DFT results

r²SCAN gives Br at a vacancy trap on the Si sublattice of cubic CoSi (space group P2_13) (Br next to 7 Co and 6 Si) a minimum Br-Co distance of 2.31 Å, a minimum Br-Si distance of 2.79 Å and a distance from Br to the nearest ideal Si lattice site (vacant) of 0.10 Å. HSE predicts that Ge on Si's site next to interstitial Na in alpha-quartz SiO2 (space group P3221) (charge 0, spin 1/2, about C1 symmetry, nucleus: O with 1 Si at 1.60 Å, 1 Ge at 1.85 Å and 1 Na at 2.19 Å, 1.85 Å from the atom with the most spin) (remark: this charge is never the stable one) has an isotropic ¹⁷O hyperfine constant A_iso of -32.0 MHz, an electron–nuclear dipolar coupling constant T for ¹⁷O (A∥ = A_iso + 2T) of -4.84 MHz, a ¹⁷O NQCC of -6.04 MHz, an asymmetry parameter η of 0.29, a N↑ − N↓ in the atom's Voronoi cell of 0.030 electrons and a local s-channel spin population (PAW-sphere projection) of 0.004 electrons. harmonic transition-state theory on optB88-vdW//rev-vdW-DF2 predicts that the reaction Al(N(CH3)2)(Me-amd)* → Al(N(CH3)2)* + Me-amd* on Al-terminated Ni2Al3(10-11) (Me-amd: N,N'-dimethylacetamidinate) (remark: the same calculation in rev-vdW-DF2 missed its lab check on barriers) has a log10(k1/s⁻¹), forward step, T = 200 °C of 4.9, a log10(k1/s⁻¹), forward step, T = 300 °C of 6.5, a log10(k1/s⁻¹), forward step, T = 400 °C of 7.6 and a log10 of the reverse reaction rate per site in s⁻¹ at unit coverages and 300 °C of 5.5. LAK on r2SCAN geometries predicts that an O atom (bonded to 3 In and 1 Zn at 1.94 to 2.35 Å) (the lower in coupling of 2 such) in amorphous In-Zn oxide (In:Zn = 2:1) (defect-free, quenched sample 3) (remark: such values missed their lab check; a learned potential made the glass) has an electric quadrupole coupling constant C_Q of the O-17 nucleus of 0.55 MHz. LAK on r2SCAN geometries gives an H atom (neighbours Ga at 1.60 Å (which has 3 O), Zn at 1.93 Å (3 O); nearest O at 2.77 and 2.82 Å) at an O vacancy holding one H (charge +1; as H on metal; the missing O was bonded to 1 Ga and 3 Zn; nearest metals Ga at 1.8 Å, Zn at 2.0 Å, Zn at 2.5 Å, Zn at 2.7 Å and Ga at 3.2 Å) in amorphous Ga-Zn mixed oxide with a molar Ga-to-Zn ratio of 1:5 (remark: such values missed their lab check, which had only other elements; a learned potential made the glass) a ²H C_Q of 0.071 MHz and an electric field gradient asymmetry parameter of 0.21. r2SCAN+rVV10 gives a gain peak (mostly the wag of CH2 bonded to C and S) in the infrared difference spectrum (after less before, reacting groups only, field normal to the surface, 20 cm-1 line width) of the step EtSH → SEt* + H* (EtSH dissociates at a bond to H) on clean Co(0001) (0.8 nm² cell) (remark: not checked against measurements; the product may have lower forms) an increase in infrared intensity per cell (equivalent single line of the same height) of 12 km/mol. r²SCAN predicts that the point defect Au(i) in zircon-type HfO4Si (in the lowest form on its migration path) (remark: a rival form or path lies close; not checked against measurements) has a lowest of the three principal elastic dipole components, charge -1, Fermi level pinned to the VBM (positive = lattice dilation) of 17.3 eV, an intermediate principal value of the elastic dipole tensor (positive = expansive) for charge state -1, Fermi level at the VBM of 22.6 eV and a largest principal value of the elastic dipole tensor in charge state -1 with the Fermi level at the VBM (positive for lattice expansion) of 26.4 eV. r²SCAN predicts that SiGe (F-43m) with O on 3.12% of the Si sites (7.3×10²⁰ cm⁻³) (ordered alloy, periodic array of neutral dopants, at the undoped r2SCAN lattice, site symmetry 3m, no spin-orbit coupling) (remark: not checked against measurements; another form is close in energy, and other methods may prefer it) has a L-valley energy relative to the conduction band minimum in the undoped host of 0.421 eV and a change with doping in the height of the L valley above the conduction band edge of -0.012 eV. ωB97M-V//ωB97X-D3(BJ) predicts that the product complex of the gas-phase reaction Mo(N(CH3)2)4 + SiH(NH2)3 → MoH(N(CH3)2)3 + Si(NH2)3(N(CH3)2) (singlet; second reactant: a molecular model of a hydride on nitride; surface modeled: silicon nitride) (remark: not checked against measurements) has a relative enthalpy at 298 K (vs. separated reactants) of -35.7 kJ mol⁻¹. r2SCAN+rVV10 predicts that initially bare Si(111), with adatoms and rest atoms (2×2), after adsorbing 11.7 Cl per nm² (1.53 nm² cell) (remark: a rebuilt layer, which a real surface needn't reach; this method missed its lab check on level shifts) has an energy of the highest occupied electronic state in the slab's upper half, with the vacuum level at zero of -6.16 eV and a CBM of the slab's upper half vs. vacuum of -4.95 eV. HISS gives the Mg(Al)–H(i) pair in sapphire (Al2O3) (net spin 1 μB at charge -1 and 0 μB at charge -2, in a metastable form at charge -1) (remark: one charge is never the lowest (negative U); the pair isn't bound at some charges; such values missed their lab check) a photoluminescence linewidth at 0 K for recombination of a valence-band hole with the defect in charge state -2 of 0.93 eV. r2SCAN+rVV10 predicts that a Cl atom (bonded to Si; accepting an H bond from O) of intact adsorbed SiH2Cl2 on OH-terminated anatase TiO2(001) (4.7 terminal OH nm⁻²) (coverage 0.78 per nm²) (remark: the real surface's full reconstruction is left out; partly dissociated, with a bond stretched by over 18%) has a r(Cl-Si) of 2.07 Å, a H···acceptor distance of the hydrogen bond accepted from O of 2.50 Å and a Δz above the uppermost heavy atom of the adsorbate-free surface of 1.8 Å.